r2SCAN predicts that polar orthorhombic (Pca2_1) ZrO2, La on 6.25% of cation sites, Ge on 3.12% of cation sites, compensating O vacancies on 1.56% of O sites (fully relaxed, one Zr29La2GeO63 special quasirandom structure (SQS), single-domain, x_1 along the long axis and x_3 along P, with P referenced to fluorite) (remark: not checked against measurements) has a piezoelectric constant d33,f of a clamped film (along c) of -2.73 pm/V.
r2SCAN+rVV10 predicts that polar orthorhombic (Pca21) ZrO2 with uncompensated vacancies on 1.56% of the O sites ((111) film at 0% biaxial strain, Zr32O63 cell, single domain, axis 1 the long one and 3 along the polarization as counted from fluorite) (remark: not checked against measurements) has a piezoelectric constant d33,f of a clamped film (along its normal) of -2.26 pm/V.
r2SCAN gives wurtzite AlN co-doped with Ca (16.7% of cation sites) and Zr (16.7% of cation sites) ((0001) thin film under -1% biaxial strain, one quasirandom Al32Ca8Zr8N48 supercell, monodomain state) (remark: the same calculation in r2SCAN+rVV10 missed its lab check) a piezoelectric constant d33,f of a clamped film (along its normal) of 6.23 pm/V.
r2SCAN gives polar orthorhombic (Pca21) ZrO2 ((101) film at +3% biaxial strain, single domain, axis 1 the long one and 3 along the polarization as counted from fluorite) (remark: not checked against measurements; functionals disagree widely) a piezoelectric constant d33,f of a clamped film (along its normal) of -1.74 pm/V.
LDA gives wurtzite-structure GaN with 8.33% of its cation sites occupied by Gd ((0001) thin film under -1% biaxial strain, one quasirandom Ga44Gd4N48 supercell, monodomain state) (remark: the same calculation in r2SCAN+rVV10 missed its lab check) a piezoelectric constant d33,f of a clamped film (along its normal) of 2.59 pm/V.
r2SCAN+rVV10 gives wurtzite-structure AlN with 8.33% of its cation sites occupied by In ((0001) thin film under -2% biaxial strain, one quasirandom Al44In4N48 supercell, monodomain state) (remark: this method missed its lab check) a piezoelectric constant d33,f of a clamped film (along its normal) of 2.61 pm/V.
LDA predicts that Pca21-phase Hf0.5Zr0.5O2 with W on 12.5% and vacancies on 6.25% of the cation sites, the vacancies compensating the dopant charge (fully relaxed, one Zr14Hf12W4O64 special quasirandom structure (SQS), single-domain, x_1 along the long axis and x_3 along P, with P referenced to fluorite) (remark: not checked against measurements; functionals disagree widely) has a piezoelectric constant d33,f of a clamped film (along c) of -16.81 pm/V.
LDA predicts that O-deficient orthorhombic Pca2_1 HfO2 with uncompensated vacancies on 3.12% of the O sites (single-domain (111)-oriented film, -2% biaxial strain, Hf32O62 supercell, axis 1 along the long axis, axis 3 along the polarization referenced to fluorite) (remark: not checked against measurements) has a piezoelectric constant d33,f of a clamped film (along its normal) of -2.23 pm/V.
LDA predicts that polar orthorhombic (Pca21) HfO2 with Ba on 6.25% of the cation sites and Mo on 6.25% of the cation sites (fully relaxed, one Hf28Ba2Mo2O64 special quasirandom structure (SQS), single-domain, x_1 along the long axis and x_3 along P, with P referenced to fluorite) (remark: not checked against measurements) has a piezoelectric constant d33,f of a clamped film (along c) of -5.85 pm/V.
PBEsol gives polar orthorhombic HfO2 (space group Pca2₁) (biaxially strained (+2%) (001) film, monodomain state, direction 1 the long axis and direction 3 the polar axis, with P measured from fluorite) (remark: not checked against measurements) a piezoelectric constant d33,f of a clamped film (along its normal) of -5.57 pm/V.
r2SCAN+rVV10 predicts that polar orthorhombic (Pca21) Hf0.5Zr0.5O2 with uncompensated vacancies on 1.56% of the O sites ((111) film at 0% biaxial strain, one quasi-random Hf16Zr16O63 cell, single domain, axis 1 the long one and 3 along the polarization as counted from fluorite) (remark: not checked against measurements) has a piezoelectric constant d33,f of a clamped film (along its normal) of -2.50 pm/V.
r2SCAN gives wurtzite-structure Al0.67Sc0.33N with 16.7% of its cation sites occupied by Y ((0001) thin film under +2% biaxial strain, one quasirandom Al24Sc16Y8N48 supercell, monodomain state) (remark: the same calculation in r2SCAN+rVV10 missed its lab check) a piezoelectric constant d33,f of a clamped film (along its normal) of 22.96 pm/V.
r2SCAN+rVV10 predicts that wurtzite-structure GaN with 4.17% of its cation sites occupied by B ((0001) thin film under -1% biaxial strain, one quasirandom Ga46B2N48 supercell, monodomain state) (remark: this method missed its lab check) has a piezoelectric constant d33,f of a clamped film (along its normal) of 1.42 pm/V.
LDA gives vacancy-compensated Ca-doped Pca2₁ HfO2, Ca on 3.12% of cation sites and vacancies on 1.56% of O sites (biaxially strained (+2%) (111) film, one Hf31CaO63 special quasi-random supercell, monodomain state, direction 1 the long axis and direction 3 the polar axis, with P measured from fluorite) (remark: not checked against measurements) a piezoelectric constant d33,f of a clamped film (along its normal) of 0.57 pm/V.
PBEsol gives polar orthorhombic Hf0.5Zr0.5O2 (space group Pca2₁) (biaxially strained (+2%) (001) film, one Hf16Zr16O64 special quasi-random supercell, monodomain state, direction 1 the long axis and direction 3 the polar axis, with P measured from fluorite) (remark: not checked against measurements) a piezoelectric constant d33,f of a clamped film (along its normal) of -6.06 pm/V.
r2SCAN gives vacancy-compensated Al-doped Pca2₁ HfO2, Al on 6.25% of cation sites and vacancies on 1.56% of O sites (biaxially strained (-3%) (001) film, one Hf30Al2O63 special quasi-random supercell, monodomain state, direction 1 the long axis and direction 3 the polar axis, with P measured from fluorite) (remark: not checked against measurements) a piezoelectric constant d33,f of a clamped film (along its normal) of -0.10 pm/V.